DFT results

According to rev-vdW-DF2, Y₆C₃SeS₂ [C2/m] (remark: doubtful: it includes the strain energy of another functional's geometry) has an energy relative to the composition-weighted average of Y₂CS and Y₂CSe in their R3̄m forms of 5.277 meV per atom.